Cs₂BaCd₂S₄ (space group C2/m, No. 12) by MS2 -> calculated band gap 2.22 eV
Ti₆NiAg₃Al₂ (space group I4mm, No. 107) by HSEsol -> calculated band gap 0.00 eV
SrSnS2 (space group Cm), (010) surface, 5.9 Å film by HSE06 -> calculated band gap 2.37 eV
In₂AlPSb₂ (space group I4̄m2, No. 119) by LDA (remark: doubtful: the gap is so narrow that the bands may be crossed or inverted) -> calculated band gap 0.08 eV